{"compound": "tetragonal MnScHf2N4", "space_group": "P4/mmm", "method": "r²SCAN", "volume [Å³/atom]": 11.2}
{"compound": "tetragonal Ba5Pt2In", "space_group": "I4/mcm", "method": "r²SCAN", "volume [Å³/atom]": 37.6}